## chalcopyrite CuInSe₂ in No. 122
r²SCAN0 results
unit-cell parameter a: 5.794 Å
lattice parameter c: 11.648 Å
measured: a = 5.782, c = 11.62 Å (tetragonal)

## IrO2 in P42/mnm
B3LYP results
Ir spin moment: 0.11 μB